Simulation summary

[mBEEF] Sc2Ga3AlN6 in C2/m, (100) surface, 13.6 Å film (remark: doubtful: it includes the strain energy of another functional's geometry): surface formation energy = 2.14 J m⁻²
[DFT (LDA)] InGa3TeSe3 in P1, As_Se (site 6 of 6), 1 in every 12 substituted (remark: doubtful): net spin magnetization integrated over the cell = 0.002 μ_B, max. atomic spin moment ms = 0.000 μ_B
[hybrid DFT (HSE06)] Ca2Ir3PtSi4 in C222, Ga substituting for Si (site 2 of 3), 1 in 12: substitution energy E_sub = 0.45 eV
[DFT (LDA)] Hg3SSe2 in Cc, (0 1 0)-oriented surface, film 6.4 angstroms in thickness: ionization potential (IP) = 5.45 eV